{"compound": "Mg3Te2S", "space_group": "P3m1", "method": "HSE06 hybrid DFT", "calculated smallest valence-to-conduction band separation at the same k-point [eV]": 2.56}